First-principles data

With vdW-DF-C09, we obtain for Y6AsBi3Sb2 (space group No. 5) a DOS near E_F (about ±0.4 eV) of 0.173 states/eV per atom. With vdW-DF, we obtain for CoNiGa2 (space group No. 123) (P4/mmm chemical order, 11% hetero-pairs) a DOS near E_F (about ±0.4 eV) of 0.540 states/eV per atom, a spin polarisation near the Fermi level of 2.72 % and a largest atomic spin magnetic moment of 0.232 Bohr magnetons. With HSE06, we obtain for Y7LuC3N (space group No. 160) (P = 1.5 GPa) a DOS near E_F (about ±0.4 eV) of 0.467 states/eV per atom. With PBEsol, we obtain for TaMoFe4 (space group No. 164) (+2.4% biaxial (0001) strain at constant perpendicular cell length) (remark: doubtful) a DOS near E_F (about ±0.4 eV) of 1.262 states/eV per atom, a spin polarisation near the Fermi level of -5.42 %, a largest atomic spin magnetic moment of 1.530 Bohr magnetons, an E(ε) − E(0) of 20.42 meV per atom and an average in-plane stress (tensile positive) of 11.20 GPa. Calculations on Fe5Pb (space group P4/mmm) (spins alternating (110) planes) with PBEsol+SOC yield a DOS near E_F (about ±0.4 eV) of 1.401 states/eV per atom, a largest atomic spin magnetic moment of 2.085 Bohr magnetons, a largest magnitude of the atomic orbital moment μ_L of 0.091 Bohr magnetons and an energy relative to the ferromagnetically initialized state of 173.2 meV per Fe atom. Calculations on HfNbSnS6 (space group No. 162) with rev-vdW-DF2 yield a DOS near E_F (about ±0.4 eV) of 0.360 states/eV per atom and an energy difference ΔE with respect to the P312 ordered configuration of 15.13 meV per atom. With r2SCAN+rVV10, we obtain for Mo4SnSTe9 (space group Cm) a DOS near E_F (about ±0.4 eV) of 0.313 states/eV per atom. Calculations on Ti5TaRu6 (space group No. 65) (-3% (100) biaxial strain) with vdW-DF2 yield a DOS near E_F (about ±0.4 eV) of 0.556 states/eV per atom.